Computed values

[transition-state theory on r2SCAN+rVV10] amorphous SiO₂ with 4.1 OH per 100 Å² of surface, reaction O-H* + Ru(cymene)(chd) → O-Ru(chd)(cymene·H)* (Ru(cymene)(chd) = (1,3-cyclohexadiene)(p-cymene)ruthenium) at a full inhibitor layer of bis(dimethylamino)dimethylsilane (bound by SiMe2(NMe2)2 + H* → SiC4H12N* + C2H7N; 2.1 per nm²), 1.45 nm² slab cell, gas phase at 10 Pa (remark: not checked against measurements; from a constrained structure, not a true saddle; one patch of a glass that a learned potential made; the product can fall back, so it assumes a further step that takes 1 s; the slab has a lower form; with estimated vibrations): log10(net TOF / s⁻¹) at 150 °C, without competing reactions = -29.1, log10(net TOF / s⁻¹) at 250 °C, without competing reactions = -26.7, log10(net TOF / s⁻¹) at 350 °C, without competing reactions = -25.0
[transition-state theory on r2SCAN+rVV10] clean Cu(111), reaction HfCp(NMe2)3 → Hf(C5H5)(NMe2)2* + NMe2* (HfCp(NMe2)3 = (cyclopentadienyl)tris(dimethylamido)hafnium) at a full inhibitor layer of iodoethane (bound by EtI → C2H5* + I*; 2.7 per nm²), 1.48 nm² slab cell, gas phase at 10 Pa (remark: not checked against measurements; a structure isn't fully relaxed; from a constrained structure, not a true saddle; the final products' energy is unknown; the inhibitors move aside, over an unknown barrier; with estimated vibrations): log10(net TOF / s⁻¹) at 150 °C, without competing reactions = -19.2, log10(net TOF / s⁻¹) at 250 °C, without competing reactions = -16.6, log10(net TOF / s⁻¹) at 350 °C, without competing reactions = -14.8
[transition-state theory on r2SCAN+rVV10] TiN(100) (clean surface), reaction Ru(EtCp)2 → C14H17Ru* + H* (by C-H scission, on the surface's metal atoms; Ru(EtCp)2 = bis(ethylcyclopentadienyl)ruthenium) at a full inhibitor layer of bis(dimethylamino)dimethylsilane (bound by SiMe2(NMe2)2 → SiC4H12N* + C2H6N*; 1.1 per nm²), 1.78 nm² slab cell, gas phase at 10 Pa (remark: not checked against measurements; assumes that the H is carried off; from a constrained structure, not a true saddle; other bonds change too; with estimated vibrations): log10(net TOF / s⁻¹) at 150 °C, without competing reactions = -10.2, log10(net TOF / s⁻¹) at 250 °C, without competing reactions = -8.5, log10(net TOF / s⁻¹) at 350 °C, without competing reactions = -7.2
[transition-state theory on r2SCAN+rVV10] clean W(110), reaction HfCp(NMe2)3 → C11H22HfN3* + H* (by C-H scission; HfCp(NMe2)3 = (cyclopentadienyl)tris(dimethylamido)hafnium) at a full inhibitor layer of N,N-dimethylaniline (bound by PhNMe2 → C8H10N* + ½ H2; 2.0 per nm²), less one molecule per cell,, 1.48 nm² slab cell, gas phase at 10 Pa (remark: not checked against measurements; assumes that the H is carried off; with estimated vibrations): log10(net TOF / s⁻¹) at 150 °C, without competing reactions = 4.1, log10(net TOF / s⁻¹) at 250 °C, without competing reactions = 4.1, log10(net TOF / s⁻¹) at 350 °C, without competing reactions = 4.0
[transition-state theory on r2SCAN+rVV10] bare Ru(0001), reaction [C2F3O2]* + Ru(tmm)(CO)3 → [C2F3O2]Ru(tmm)(CO)2* + CO (Ru(tmm)(CO)3 = tricarbonyl(trimethylenemethane)ruthenium) at a full inhibitor layer of CF3COOH (bound by CF3COOH → C2O2F3* + ½ H2; 6.3 per nm²), 1.57 nm² cell, gas at 10 Pa (remark: not checked against measurements; a higher saddle may lie on the way; a spectator ligand has slipped on or left its metal; with estimated vibrations): log10(net TOF / s⁻¹) at 150 °C, without competing reactions = -33.6, log10(net TOF / s⁻¹) at 250 °C, without competing reactions = -27.5, log10(net TOF / s⁻¹) at 350 °C, without competing reactions = -23.2
[transition-state theory on ωB97M-V//r2SCAN+rVV10] amorphous HfO2 with 6.7 OH per nm², reaction [C4H10O3P]H* + HfCp(NMe2)3 → [C4H10O3P]Hf(C5H5)(NMe2)2* + HNMe2 (HfCp(NMe2)3 = (cyclopentadienyl)tris(dimethylamido)hafnium) at a full inhibitor layer of butylphosphonic acid (bound by BuPO3H2 + OH* → PC4H10O3* + H2O; 3.3 per nm²), 1.19 nm² cell, gas at 10 Pa (remark: not checked against measurements; from a constrained structure, not a true saddle; one patch of a glass that a learned potential made; the top may be a constrained point on the way into the layer; with estimated vibrations): log10(net TOF / s⁻¹) at 150 °C, without competing reactions = 2.4, log10(net TOF / s⁻¹) at 250 °C, without competing reactions = 0.6, log10(net TOF / s⁻¹) at 350 °C, without competing reactions = -0.7
[transition-state theory on HSE06-D3(BJ)//r2SCAN+rVV10] amorphous Al₂O₃ with 7.2 OH per 100 Å² of surface, reaction Mo(CO)6 → Mo(CO)5* + CO at a full inhibitor layer of HCOOH (bound by HCOOH + OH* → CHO2* + H2O; 4.5 per nm²), less one molecule per cell,, 1.11 nm² slab cell, gas phase at 10 Pa (remark: not checked against measurements; one patch of a glass that a learned potential made; the slab has a lower form; with estimated vibrations): log10(net TOF / s⁻¹) at 150 °C, without competing reactions = -8.9, log10(net TOF / s⁻¹) at 250 °C, without competing reactions = -7.1, log10(net TOF / s⁻¹) at 350 °C, without competing reactions = -5.9
[transition-state theory on rev-vdW-DF2//r2SCAN+rVV10] amorphous Si₃N₄ film surface with NH₂ and NH site densities of 4.3 and 4.3 nm⁻², respectively, reaction N-H* + Ru(tmm)(CO)3 → N-Ru(CO)3(tmm·H)* (Ru(tmm)(CO)3 = tricarbonyl(trimethylenemethane)ruthenium) at a full inhibitor layer of butyltrihydroxysilane (bound by Si(nBu)(OH)3 + NH2* → SiC4H11O3* + NH3; 3.4 per nm²), 1.16 nm² slab cell, gas phase at 10 Pa (remark: not checked against measurements; from a constrained structure, not a true saddle; its edge-sharing tetrahedra may be unusually reactive; one patch of a glass that a learned potential made; the final products' energy is unknown; the slab has a lower form; with estimated vibrations): log10(net TOF / s⁻¹) at 150 °C, without competing reactions = -50.1, log10(net TOF / s⁻¹) at 250 °C, without competing reactions = -40.6, log10(net TOF / s⁻¹) at 350 °C, without competing reactions = -34.2
[transition-state theory on r2SCAN+rVV10] clean Mo(110), reaction [C5HF6O2]* + Mo(CO)6 → [C5HF6O2]Mo(CO)5* + CO at a full inhibitor layer of hexafluoroacetylacetone (enol) (bound by Hhfac → C5HO2F6* + ½ H2; 2.6 per nm²), 1.54 nm² slab cell, gas phase at 10 Pa (remark: not checked against measurements; a higher saddle may lie on the way; an unconfirmed saddle; with estimated vibrations): log10(net TOF / s⁻¹) at 150 °C, without competing reactions = -38.0, log10(net TOF / s⁻¹) at 250 °C, without competing reactions = -31.2, log10(net TOF / s⁻¹) at 350 °C, without competing reactions = -26.5
[transition-state theory on optB88-vdW//r2SCAN+rVV10] hydroxylated monoclinic ZrO2(-111), with 4.5 bridging OH per nm², reaction Mo(CO)6 → MoC6O6* (in which its C bonds to the surface's O), 1.33 nm² cell, gas at 10 Pa (remark: r2SCAN+rVV10 missed its lab check on sticking probabilities; the product can fall back, so it assumes a further step that takes 1 s; with estimated vibrations): log10(net TOF / s⁻¹) at 150 °C, without competing reactions = -8.6, log10(net TOF / s⁻¹) at 250 °C, without competing reactions = -9.5, log10(net TOF / s⁻¹) at 350 °C, without competing reactions = -10.2, log10(net TOF / s⁻¹) at 450 °C, without competing reactions = -10.6
[transition-state theory on optB88-vdW//r2SCAN+rVV10] amorphous Ta2O5 with 4.7 OH per nm², reaction O-H* + Ru(tmm)(CO)3 → O-Ru(CO)3(tmm·H)* (Ru(tmm)(CO)3 = tricarbonyl(trimethylenemethane)ruthenium) at a full inhibitor layer of bis(dimethylamino)dimethylsilane (bound by SiMe2(NMe2)2 + H* → SiC4H12N* + C2H7N; 3.1 per nm²), 1.27 nm² cell, gas at 10 Pa (remark: not checked against measurements; an upper limit; from a constrained structure, not a true saddle; one patch of a glass that a learned potential made; the final products' energy is unknown; the slab has a lower form; the true top may be higher; with estimated vibrations): log10(net TOF / s⁻¹) at 150 °C, without competing reactions = -24.4, log10(net TOF / s⁻¹) at 250 °C, without competing reactions = -19.9, log10(net TOF / s⁻¹) at 350 °C, without competing reactions = -16.8
[transition-state theory on rev-vdW-DF2//r2SCAN+rVV10] amorphous TiO₂ with 4.1 OH per 100 Å² of surface, reaction [C5H5N]H* + Ru(EtCp)2 → [C5H5N]Ru(EtCp)* + EtCpH (Ru(EtCp)2 = bis(ethylcyclopentadienyl)ruthenium) at a full inhibitor layer of pyridine (bound by pyridine + H* → C5H6N*; 1.4 per nm²), less one molecule per cell,, 1.46 nm² slab cell, gas phase at 10 Pa (remark: not checked against measurements; one patch of a glass that a learned potential made; with estimated vibrations): log10(net TOF / s⁻¹) at 150 °C, without competing reactions = -16.1, log10(net TOF / s⁻¹) at 250 °C, without competing reactions = -13.3, log10(net TOF / s⁻¹) at 350 °C, without competing reactions = -11.4